Simulation summary

compound & system & method & remark & Hf 4f core-level shift relative to the free HfF4 molecule (solid BE from E_F, molecular BE from E_vac) [eV] \\
\hline
TiN(001)/amorphous HfO2/TiN(001) & Hf atom (bonded to 5 O at 2.02 to 2.19 Å, 1 F at 2.24 Å and 1 N at 2.70 Å; bonded to the added F; 2.7 Å into the amorphous HfO2 from the electrode's outer plane) at interstitial F (1.7 Å into the amorphous HfO2 from the electrode's outer plane) in a stack & r2SCAN ΔSCF & atoms' shifts narrowly missed their lab check; one small model of the interface; the stack has a lower, rebuilt form; includes a wider rearrangement of the stack; atoms move off their sites; a final state screened by an electron from the metal, up to 1 eV under the poorly screened one; the oxide's binding energies are probably too high & -7.78 \\
monoclinic-phase HfO2(001) capacitor with Ti3AlC(001) electrodes & Hf atom (bonded to 5 O at 2.07 to 2.72 Å and 1 C at 2.20 Å; bonded to the added C; 2.7 Å into the monoclinic HfO2(001) from the electrode's outer plane) at C on O's site (1.5 Å outside the electrode's outer plane) in a stack & PBEsol ΔSCF on r2SCAN geometries & atoms' shifts narrowly missed their lab check; one small model of the interface; atoms move off their sites; the stack's own moments are left out; a final state screened by an electron from the metal, up to 1 eV under the poorly screened one; the oxide's binding energies are probably too high & -9.04 \\
amorphous HfO2 between TaN(001) electrodes with 4.8 more O per nm² & Hf atom (bonded to 5 O at 2.01 to 2.07 Å; bonded to the added O; 2.8 Å into the amorphous HfO2 from the electrode's outer plane) at O on N's site (0.9 Å outside the electrode's outer plane) in a stack & PBEsol ΔSCF on r2SCAN geometries & atoms' shifts narrowly missed their lab check; one small model of the interface; the stack has a lower, rebuilt form; a final state screened by an electron from the metal, up to 1 eV under the poorly screened one; the oxide's binding energies are probably too high & -8.40 \\